DFT results

Hf7Ta (Im-3m)
functional: RPA@r2SCAN
remark: doubtful: the cell and its end members may not have kept one structure
ΔE_mix vs. Im-3m Ta and Im-3m Hf: 21.54 meV atom⁻¹